Computed values

* Rb<sub>3</sub>HCl<sub>2</sub> (space group P-3m1, trigonal): DFT-PBEsol ΔE<sub>f</sub> -1.38 eV atom⁻¹
* PdSrO<sub>3</sub> (space group P6<sub>3</sub>mc, hexagonal): r2SCAN+D3(BJ) ΔE<sub>f</sub> -1.62 eV atom⁻¹
* HfSnO4 (space group C2/m): SevenNet-l3i5 (machine-learned potential) (remark: doubtful: it includes the strain energy of another functional's geometry) ΔE<sub>f</sub> -2.33 eV atom⁻¹
* TlIrZrMg (space group F-43m, cubic): hybrid DFT (HSE06) ΔE<sub>f</sub> -0.40 eV atom⁻¹
* CuPd<sub>4</sub> (space group I4/mmm, tetragonal): hybrid DFT (HSE06) ΔE<sub>f</sub> -0.09 eV atom⁻¹
* Ba<sub>3</sub>As<sub>2</sub> (space group P-3m1, trigonal): DFT (LDA) ΔE<sub>f</sub> -1.08 eV atom⁻¹
* YSO (space group Cmce, orthorhombic): r2SCAN+rVV10 ΔE<sub>f</sub> -3.00 eV atom⁻¹
* Ga<sub>3</sub>AlIn<sub>3</sub>SbAs<sub>6</sub> (space group Cm, monoclinic): DFT-PBEsol ΔE<sub>f</sub> -0.23 eV atom⁻¹
* In<sub>4</sub>GaAsBi<sub>4</sub> (space group Imm2, orthorhombic): DFT (LDA) ΔE<sub>f</sub> -0.01 eV atom⁻¹
* In<sub>2</sub>CdSe<sub>2</sub>Te<sub>2</sub> (space group C2, monoclinic): DFT (LDA) ΔE<sub>f</sub> -0.40 eV atom⁻¹
* Ga<sub>4</sub>CuPt (space group P4/mmm, tetragonal): DFT (r2SCAN) ΔE<sub>f</sub> -0.37 eV atom⁻¹
* Hg<sub>3</sub>PbS<sub>2</sub>Te<sub>2</sub> (space group Amm2, orthorhombic): LAK (remark: doubtful: it includes the strain energy of another functional's geometry) ΔE<sub>f</sub> -0.11 eV atom⁻¹